Computed values

PET-MAD-S 1.6 (machine-learned potential) run on hexagonal SrPdAs (space group P-6m2) finished: E_form = -1.09 eV atom⁻¹
PBEsol run on orthorhombic BaAgNaSe2 (space group Cmme) (remark: without LO-TO splitting) finished: maximum zone-center phonon frequency (no LO-TO splitting) = 322 cm^-1
OFR2 run on trigonal Hf3TiC2S2 (space group P-3m1), +2.4% biaxial strain in the (0001) plane, other dimensions held finished: calculated band gap = 0.00 eV
rSCAN run on tetragonal Co5Pt4 (space group I4/mmm) (remark: doubtful: it includes the strain energy of another functional's geometry) finished: E_form = -0.12 eV atom⁻¹